Computed values

An In atom (bonded to 6 O; 3.83 Å from the defect) at an O vacancy (charge 0; the missing O was bonded to 3 In and 1 Ga; nearest metals In at 1.8 Å, In at 2.0 Å, Ga at 2.1 Å, In at 2.7 Å and Ga at 3.7 Å) in indium gallium oxide (amorphous, 3 In per 1 Ga) was studied in DFT (r2SCAN) (remark: such values missed their lab check, which had only other elements; a learned potential made the glass; it may ionize in a larger cell), where its quadrupole coupling C_Q of ¹¹⁵In equals -168 MHz and its field-gradient asymmetry η equals 0.50.
Within DFT (r2SCAN), an In atom (bonded to 4 O and 1 H; to 5 O without the defect; 1.94 Å from the defect) at interstitial H (charge -1; as H on metal; nearest metals In at 1.9 Å, In at 1.9 Å, Ga at 2.3 Å, In at 3.2 Å and Ga at 3.3 Å) in indium gallium oxide (amorphous, 2 In per 1 Ga) (remark: such values missed their lab check, which had only other elements; a learned potential made the glass; usually not the lowest form at this charge) is found to have a quadrupole coupling C_Q of ¹¹⁵In of 287 MHz and a field-gradient asymmetry η of 0.65.
An In atom (bonded to 6 O at 2.09 to 2.33 Å) in a-InGaZnO4 model prepared by cooling at 3 K/ps (quenched sample no. 6, free of defects) was studied in DFT (r2SCAN) (remark: such values missed their lab check, which had only other elements; a learned potential made the glass), where its quadrupole coupling C_Q of ¹¹⁵In equals 219 MHz and its field-gradient asymmetry η equals 0.51.
Within DFT (r2SCAN), an In atom (bonded to 6 O at 2.14 to 2.26 Å) in amorphous In-Ga-Zn oxide (In:Ga:Zn = 2:1:3) (defect-free, quenched sample 3) (remark: such values missed their lab check, which had only other elements; a learned potential made the glass) is found to have a quadrupole coupling C_Q of ¹¹⁵In of 152 MHz and a field-gradient asymmetry η of 0.37.
Within HSE06 on r2SCAN geometries, an In atom (neighbours O at 2.07, 2.10, 2.34 and 2.52 Å; H at 1.80 Å; nearest metal In at 3.25 Å; 1.8 Å from the defect) at an O vacancy holding two H (charge 0; as two H on metals; the missing O was bonded to 2 In and 1 Zn; nearest metals Zn at 2.0 Å, In at 2.2 Å, In at 2.5 Å, Zn at 2.7 Å and In at 3.5 Å) in indium zinc oxide (amorphous, 5 In per 1 Zn) (remark: such values missed their lab check, which had only other elements; a learned potential made the glass; includes a lasting rearrangement of the glass) is found to have a quadrupole coupling C_Q of ¹¹⁵In of 385 MHz and a field-gradient asymmetry η of 0.40.
Within DFT (r2SCAN), an In atom (with a share of the trapped electrons; neighbours O at 2.05, 2.10 and 2.13 Å; nearest metal In at 2.75 Å; 1.56 Å from the defect) at an O vacancy with one H 2.5 Å away (charge -1; as H on metal; the missing O was bonded to 3 In; the metals nearest to the vacant site are In at 1.6 Å, In at 1.9 Å, In at 2.2 Å, Ga at 3.2 Å and In at 3.5 Å) in indium gallium oxide (amorphous, 1 In per 1 Ga) (remark: such values missed their lab check, which had only other elements; a learned potential made the glass; metals trap two of the electrons, and in HSE06 such forms are almost never as stable as charge +1) is found to have a quadrupole coupling C_Q of ¹¹⁵In of -258 MHz and a field-gradient asymmetry η of 0.59.
Within DFT (r2SCAN), an In atom (bonded to 6 O at 2.09 to 2.61 Å) in non-crystalline In–Ga–Zn oxide with [In]:[Ga]:[Zn] = 2:3:1 (quenched sample no. 7, free of defects) (remark: such values missed their lab check, which had only other elements; a learned potential made the glass) is found to have a quadrupole coupling C_Q of ¹¹⁵In of 173 MHz and a field-gradient asymmetry η of 0.40.
An In atom (bonded to 6 O at 2.07 to 2.42 Å) in indium zinc oxide (amorphous, 2 In per 1 Zn) (quenched sample no. 8, free of defects) was studied in HSE06 on r2SCAN geometries (remark: such values missed their lab check, which had only other elements; a learned potential made the glass), where its quadrupole coupling C_Q of ¹¹⁵In equals 176 MHz.
Within LAK on r2SCAN geometries, an In atom (bonded to 5 O; to 6 O without the defect; 3.41 Å from the defect) at interstitial H (charge -1; as a hydroxyl; nearest metals Ga at 2.4 Å, In at 2.7 Å, Ga at 2.8 Å, Ga at 3.0 Å and Ga at 3.0 Å) in non-crystalline In–Ga–Zn oxide with [In]:[Ga]:[Zn] = 3:2:1 (remark: such values missed their lab check, which had only other elements; a learned potential made the glass; metals trap two of the electrons, and in HSE06 such forms are almost never as stable as charge +1; the sign means little, as η is near 1) is found to have a quadrupole coupling C_Q of ¹¹⁵In of -233 MHz.
An In atom (bonded to 6 O at 2.09 to 2.23 Å) in In2O3 in the amorphous state (quenched sample no. 5, free of defects) was studied in HSE06 on r2SCAN geometries (remark: such values missed their lab check, which had only other elements; a learned potential made the glass), where its quadrupole coupling C_Q of ¹¹⁵In equals -148 MHz.
An In atom (bonded to 6 O; 3.83 Å from the defect) at an O vacancy holding one H (charge -1; as H on metal; the missing O was bonded to 2 In, 1 Ga and 1 Zn; nearest metals Zn at 2.0 Å, In at 2.2 Å, In at 2.3 Å, Ga at 2.5 Å and Ga at 3.3 Å) in amorphous In-Ga-Zn oxide (In:Ga:Zn = 4:1:1) was studied in HSE06 on r2SCAN geometries (remark: such values missed their lab check, which had only other elements; a learned potential made the glass; it may ionize in a larger cell; metals trap two of the electrons, and in HSE06 such forms are almost never as stable as charge +1), where its quadrupole coupling C_Q of ¹¹⁵In equals 179 MHz.
Within HSE06 on r2SCAN geometries, an In atom (bonded to 6 O at 2.15 to 2.38 Å) in indium zinc oxide (amorphous, 1 In per 2 Zn) (quenched sample no. 4, free of defects) (remark: such values missed their lab check, which had only other elements; a learned potential made the glass) is found to have a quadrupole coupling C_Q of ¹¹⁵In of -109 MHz.
An In atom (with a share of the trapped electrons; neighbours O at 2.06, 2.28, 2.43 and 2.48 Å; nearest metal Ga at 2.70 Å; 1.53 Å from the defect) at an O vacancy (charge 0; the missing O was bonded to 1 In and 2 Ga; nearest metals Ga at 1.5 Å, In at 1.5 Å, Ga at 2.5 Å, Ga at 3.3 Å and In at 3.4 Å) in amorphous In-Ga oxide (In:Ga = 1:2) was studied in HSE06 on r2SCAN geometries (remark: such values missed their lab check, which had only other elements; a learned potential made the glass), where its quadrupole coupling C_Q of ¹¹⁵In equals -408 MHz and its field-gradient asymmetry η equals 0.59.
Within HSE06 on r2SCAN geometries, an In atom (bonded to 6 O; 3.67 Å from the defect) at an O vacancy with one H 2.7 Å away (charge -1; as H on metal; the missing O was bonded to 4 In; the metals nearest to the vacant site are In at 1.9 Å, In at 2.3 Å, In at 2.6 Å, In at 2.7 Å and In at 2.8 Å) in non-crystalline In–Ga–Zn oxide with [In]:[Ga]:[Zn] = 3:1:1 (remark: such values missed their lab check, which had only other elements; a learned potential made the glass; it may ionize in a larger cell; metals trap two of the electrons, and in HSE06 such forms are almost never as stable as charge +1) is found to have a quadrupole coupling C_Q of ¹¹⁵In of -224 MHz.
Within LAK on r2SCAN geometries, an In atom (bonded to 5 O; 3.53 Å from the defect) at an O vacancy (charge +2; the missing O was bonded to 3 In and 1 Zn; nearest metals Zn at 2.2 Å, In at 2.4 Å, In at 2.5 Å, In at 2.6 Å and In at 3.0 Å) in non-crystalline In–Ga–Zn oxide with [In]:[Ga]:[Zn] = 5:1:3 (remark: such values missed their lab check, which had only other elements; a learned potential made the glass) is found to have a quadrupole coupling C_Q of ¹¹⁵In of 153 MHz.
An In atom (bonded to 6 O; 3.55 Å from the defect) at interstitial H (charge -1; as H on metal; nearest metals Zn at 1.6 Å, In at 1.9 Å, Ga at 3.4 Å, Zn at 3.5 Å and Zn at 3.5 Å) in amorphous In-Ga-Zn oxide (In:Ga:Zn = 2:1:2) was studied in HSE06 on r2SCAN geometries (remark: such values missed their lab check, which had only other elements; a learned potential made the glass; usually not the lowest form at this charge), where its quadrupole coupling C_Q of ¹¹⁵In equals -313 MHz.